DFT results

Compound, Space group, Case, Method, Result
Ge3Pt2Zr, I4/mmm, -, r²SCAN, density of electronic states g(E) within roughly 0.4 eV on either side of the Fermi level 0.352 states/eV per atom
BaIn2O4, P21/m, -1.6% biaxial strain in the (100) plane, GGA-PBEsol, effective mass of electrons 0.33 m_0
B4 MgSe, -, -0.75% uniaxial strain along [11-20], WC, volume per atom 26.7 Å³ per atom
IrNi5, C2/m, -, PET-OMat-S (machine-learned potential), modulus of rigidity (Hill average) 95.40 GPa; modulus of elasticity (Hill average) 249.3 GPa; ν_VRH 0.306; v_L (polycrystal) 5.407 km/s; S-wave velocity of the polycrystalline material 2.856 km/s; Θ_D (elastic) 421.2 K